DFT results

formula, space group, case, method, remark, substitution energy E_sub [eV]
IrGe4, P3121, "point defect Mg_Ir, 1 of 6 replaced", HSE06, doubtful: it includes the strain energy of another functional's geometry, 3.4
Y2Zn2In, P4/mbm, "Sc substituting for Y, 1 in 12", HSE06, -, 0.3
Ru3Ti2Sb2, R3m, "point defect As_Sb (11-fold site), 1 of 14 replaced", PBEsol, -, 0.1
V2Mg3O8, Cmce, "point defect Ti_V, 1 of 4 replaced", PBEsol, -, 0.9
monoclinic WMgO4, -, "point defect Rh_Mg, 1 of 4 replaced", r2SCAN, -, 6.0
lautite (CuAsS), Pnma, "point defect Pb_As, 1 of 16 replaced", PBEsol+D3(BJ), doubtful: it includes the strain energy of another functional's geometry, 0.2
InYb2Ge2, P4/mbm, "point defect Cd_In, 1 of 6 replaced", PBEsol, -, 0.1
Pt2B, P63/mmc, "point defect Ir_Pt, 1 of 16 replaced", BLYP, doubtful: it includes the strain energy of another functional's geometry, 0.3
Nb2HfP, Cmcm, "point defect Ti_Hf, 1 of 6 replaced", vdW-DF2, doubtful: it includes the strain energy of another functional's geometry, 0.3
LiO, P42/mnm, "point defect Mg_Li, 1 of 16 replaced", HSE06, -, -0.8
SrP3, C2/m, "point defect Sn_P (site 2 of 4), 1 of 24 replaced", LDA, doubtful: it includes the strain energy of another functional's geometry, 0.7
WSrO4, C2/c, "point defect Co_W, 1 of 4 replaced", TM, doubtful: it includes the strain energy of another functional's geometry, 8.0